DFT results

According to r²SCAN, Ta on the Hf site (TaHf) in HfRhPtAl in I4̄m2 (substituted fraction x = 1/8) has an electronic DOS in a window of about ±0.4 eV centered on the Fermi energy of 0.420 states/eV per atom.
According to PBEsol, Mn6BSiGe in P-6 has a magnetization M of 0.79 μ_B/atom.
According to MACE-MPA-0 (machine-learned potential), SmCoGe in Pnma has a lowest ω_opt(Γ) (< 0 if imaginary) of 87.64 cm⁻¹.
According to PET-OMAD-S (machine-learned potential), the (010) surface of Ga2AlAsSe3 in Cm (3.9 Å film) has a γ_surf of 0.41 J/m^2.
At the PBEsol level, a (110) slab of Ba₂CaTeO₆ (about 12 Å thick, with sulfur in place of the outermost oxygen) shows a VBM depth below vacuum of 4.88 eV.
According to HSE06, Sc₃AsSe₂ in C2/m has an average volume per atom of 20.3 Å³/atom.
According to r²SCAN+SOC, the (101̄0) LaIr surface in P6₃/mmc (15.4 Å thick film) has a work function φ of 2.09 eV.
According to MACE-MPA-0 (machine-learned potential), Be2Zn2STe3 in Pmm2 has an average volume per atom of 23.9 Å³/atom.
According to PBEsol, the (110) Ti₄MnCo₅ surface in P4/mmm (6.2 Å thick film) has a magnetization M of 0.43 μ_B/atom.
According to r²SCAN+rVV10, I on the Cl site (ICl) in a sheet of TlOCl (substituted fraction x = 1/8) has a substitution energy E_sub of 0.42 eV.
According to PET-OMat-S (machine-learned potential), P on the S site (PS) (site 4 of 7) in SnGa₄S₇ in Pc (substituted fraction x = 1/14) has a substitution energy E_sub of 1.70 eV.
At the r²SCAN+rVV10 level, Ga₅P₂AsSb₂ in Imm2 shows a computed bandgap energy of 0.60 eV.